{"formula": "MgSc2ZrO", "sg": "P2/m", "case": "Se substituting for O, 1 in 6", "xc": "HSE06", "electronic DOS in a window of about ±0.4 eV centered on the Fermi energy [states/eV per atom]": 0.513}